Simulation summary

With r2SCAN+rVV10, we obtain for a surface Co atom (bonded to 9 Co, and to N of the adsorbate; 0.2 Å above the adsorbate-free surface's top heavy atom) beside intact adsorbed HNMe2 on bare Co(0001) (coverage 1.19 per nm²) a lower end of the Co–Co bond-length range of 2.49 Å, a longest Co–Co bond of 2.55 Å and a distance from surface Co to the bonded N atom of the adsorbate of 2.12 Å.